formula	space group	case	method	remark	result
Rb3MgH5	I4/mcm	substitutional potassium on the rubidium site (8-fold site), 1 in 12	PBEsol	-	substitution energy E_sub 0.0 eV
Hg4SSe3	Pmm2	As substituting for Se (site 1 of 2), 1 in 12	LDA	-	calculated energy separation between the highest filled and lowest empty states 0.000 eV
Mo2YSi2C	P4/mmm, no. 123	neutral Y_{i}, 48-atom supercell, referenced to the pure elements	PBEsol	-	formation energy E_f 4.3 eV
AlWNb2C2	P3m1, no. 156	-	r2SCAN+rVV10	-	mean density of states in a window of roughly ±0.4 eV centred on EF 0.401 states/eV per atom
ordered Ba0.5Sr0.5Au2	P6/mmm, no. 191	neutral V_{Au}, 24-atom supercell, referenced to the pure elements	MACE-MPA-0 (machine-learned potential)	-	formation energy E_f 1.0 eV
ordered In0.75Ga0.25As	Pmm2, no. 25	Si_{In} (site 2 of 2), 1 in every 12 substituted	HSE06	-	substitution energy E_sub 1.6 eV
BaAg2SiSe2Te2	C2	(100) surface, 14.7 Å film	HSE06	doubtful: the cells may differ in a second way, such as a distortion that only some of them made, so their differences needn't come from the stated change	E_vac − E_VBM 5.6 eV
Li2UN2	P-3m1	-	r²SCAN	-	mean density of states in a window of roughly ±0.4 eV centred on EF 0.397 states/eV per atom; electron spin polarization in an energy window around EF 95.91 %; largest atomic spin magnetic moment 1.595 μ_B